Computed values

[r²SCAN] Li₂PdP [R3m, #160]: density = 4.25 g/cm³, E_hull (compound itself excluded from the hull) = 35 meV per atom, density of states at the Fermi level = 0.34 per eV per atom
[r²SCAN] MnCrS₂ [Pmmn, #59]: density = 4.25 g/cm³, E_hull (compound itself excluded from the hull) = 72 meV per atom, cohesive energy (E_coh) = 4.10 eV/atom, density of states at the Fermi level = 0.51 per eV per atom